Computed values

| crystal | case | theory | remark | C_Q (e²qQ/h) of ¹⁷O [MHz] |
|---|---|---|---|---|
| InGaZnO₄ (amorphous, low density, 5.53 g/cm³) | O atom (bonded to 2 Ga and 1 Zn; 2.98 Å from the defect) at an O vacancy (charge +2; the missing O was bonded to 1 In and 3 Zn; nearest metals Zn at 2.1 Å, In at 2.2 Å, Zn at 2.7 Å, Zn at 2.8 Å and Ga at 3.3 Å) | LAK on r2SCAN geometries | such values missed their lab check; a learned potential made the glass; the sign means little, as η is near 1 | 3.48 |